Calculated properties

When La2Mg4NiCu [Amm2] is calculated with DFT (r2SCAN), the imaginary part of the interband dielectric function at 0.5 eV is 64, the imaginary part of the interband dielectric function at 0.75 eV is 50, the imaginary part of the interband dielectric function at 1 eV is 31, the imaginary part of the interband dielectric function at 1.25 eV is 26, the imaginary part of the interband dielectric function at 1.5 eV is 30 and the imaginary part of the interband dielectric function at 2 eV is 24.
We ran DFT (r2SCAN) on CoIr3 [Pmm2] and found that its imaginary part of the interband dielectric function at 0.5 eV is 93, its imaginary part of the interband dielectric function at 0.75 eV is 81, its imaginary part of the interband dielectric function at 1 eV is 65, its imaginary part of the interband dielectric function at 1.25 eV is 50, its imaginary part of the interband dielectric function at 1.5 eV is 45 and its imaginary part of the interband dielectric function at 2 eV is 42.
We ran DFT (r2SCAN) on Y6MgZn5 [Immm] and found that its imaginary part of the interband dielectric function at 3 eV is 13 and its imaginary part of the interband dielectric function at 5 eV is 4.3.
We ran DFT (r2SCAN) on Mg3Pd4Pt3P2 [Cmmm] and found that its imaginary part of the interband dielectric function at 3 eV is 10 and its imaginary part of the interband dielectric function at 5 eV is 4.9.
We ran DFT (r2SCAN) on Ti5CoNi4 [P4/mmm] and found that its imaginary part of the interband dielectric function at 0.5 eV is 68, its imaginary part of the interband dielectric function at 0.75 eV is 43, its imaginary part of the interband dielectric function at 1 eV is 29, its imaginary part of the interband dielectric function at 1.25 eV is 20, its imaginary part of the interband dielectric function at 1.5 eV is 14 and its imaginary part of the interband dielectric function at 2 eV is 11.
When MnZn2Ga [I4/mmm] is calculated with DFT (r2SCAN), the imaginary part of the interband dielectric function at 3 eV is 17 and the imaginary part of the interband dielectric function at 5 eV is 8.7.
We ran DFT (r2SCAN) on La2Pd4AgZn3 [P-4m2] and found that its imaginary part of the interband dielectric function at 3 eV is 10 and its imaginary part of the interband dielectric function at 5 eV is 4.5.
When Ca3ZnGa2 [Cmmm] is calculated with DFT (r2SCAN), the imaginary part of the interband dielectric function at 0.5 eV is 21, the imaginary part of the interband dielectric function at 0.75 eV is 11, the imaginary part of the interband dielectric function at 1 eV is 8.1, the imaginary part of the interband dielectric function at 1.25 eV is 11, the imaginary part of the interband dielectric function at 1.5 eV is 15 and the imaginary part of the interband dielectric function at 2 eV is 11.
When Sc2Co3Al [P63/mmc] is calculated with DFT (r2SCAN), the imaginary part of the interband dielectric function at 3 eV is 11 and the imaginary part of the interband dielectric function at 5 eV is 7.0.
When La2RuIrIn4 [Amm2] is calculated with DFT (r2SCAN), the imaginary part of the interband dielectric function at 0.5 eV is 39, the imaginary part of the interband dielectric function at 0.75 eV is 24, the imaginary part of the interband dielectric function at 1 eV is 19, the imaginary part of the interband dielectric function at 1.25 eV is 19, the imaginary part of the interband dielectric function at 1.5 eV is 20 and the imaginary part of the interband dielectric function at 2 eV is 19.
We ran DFT (r2SCAN) on Pd2PtCd [Cmmm] and found that its imaginary part of the interband dielectric function at 3 eV is 9.3 and its imaginary part of the interband dielectric function at 5 eV is 5.1.
We ran DFT (r2SCAN) on BaMg2PtGa [P4/mmm] and found that its imaginary part of the interband dielectric function at 0.5 eV is 15, its imaginary part of the interband dielectric function at 0.75 eV is 11, its imaginary part of the interband dielectric function at 1 eV is 13, its imaginary part of the interband dielectric function at 1.25 eV is 16, its imaginary part of the interband dielectric function at 1.5 eV is 15 and its imaginary part of the interband dielectric function at 2 eV is 17.
When La2SnBi6 [C2/m] is calculated with r2SCAN+rVV10, the imaginary part of the interband dielectric function at 3 eV is 14 and the imaginary part of the interband dielectric function at 5 eV is 6.6.
When YScAu [Pnma] is calculated with DFT (r2SCAN), the imaginary part of the interband dielectric function at 0.5 eV is 37, the imaginary part of the interband dielectric function at 0.75 eV is 27, the imaginary part of the interband dielectric function at 1 eV is 27, the imaginary part of the interband dielectric function at 1.25 eV is 25, the imaginary part of the interband dielectric function at 1.5 eV is 25 and the imaginary part of the interband dielectric function at 2 eV is 15.
We ran DFT (r2SCAN) on Zr3CoGa5 [P-62m] and found that its imaginary part of the interband dielectric function at 3 eV is 18 and its imaginary part of the interband dielectric function at 5 eV is 13.
We ran DFT (r2SCAN) on PdPtCuAl [Pmmm] and found that its imaginary part of the interband dielectric function at 3 eV is 11 and its imaginary part of the interband dielectric function at 5 eV is 5.2.